At the HSE06 level, LaFrO$_2$ (#122) shows a ΔH$_f$ of -2.5 eV per atom.
According to PBEsol, K2NbO3(OH) (Cm) has a ΔH$_f$ of -2.1 eV per atom.
According to r²SCAN+rVV10, Nb$_2$HfTe$_2$ (#123) has a ΔH$_f$ of -0.5 eV per atom.
According to r²SCAN, Ir$_5$NiHfSc (#123) has a ΔH$_f$ of -0.7 eV per atom.
At the r²SCAN+rVV10 level, delafossite TaAgN$_2$ shows a ΔH$_f$ of -0.7 eV per atom.
According to r²SCAN+rVV10, Sc$_2$Te$_3$ (scandium sesquitelluride) (#71) has a ΔH$_f$ of -1.4 eV per atom.
According to r²SCAN+rVV10, Pb$_2$Ba (#164) has a ΔH$_f$ of -0.6 eV per atom.
At the r²SCAN+D4 level, LuSeCl (Pmmn) shows a ΔH$_f$ of -2.3 eV per atom.
At the r²SCAN level, La$_3$O$_4$Cl (#123) shows a ΔH$_f$ of -3.6 eV per atom.
At the r²SCAN+U level, CoAg$_2$LiF$_6$ (#225) (spin-restricted) shows a ΔH$_f$ of -2.0 eV per atom.
At the r²SCAN+rVV10 level, OsKAs (#129) shows a ΔH$_f$ of -0.2 eV per atom.
At the r²SCAN+rVV10 level, HfGeTe4 (Pmn21) shows a ΔH$_f$ of -0.5 eV per atom.
According to r²SCAN+rVV10, Ba$_3$GeS$_5$ (#62) has a ΔH$_f$ of -1.9 eV per atom.
At the r²SCAN+rVV10 level, Zn$_3$Li$_3$Si (#164) shows a ΔH$_f$ of -0.2 eV per atom.
According to r²SCAN, Nb$_3$RhSe$_6$ (#182) has a ΔH$_f$ of -0.9 eV per atom.
At the r²SCAN level, Au2InAl2 (I4/mmm) shows a ΔH$_f$ of -0.3 eV per atom.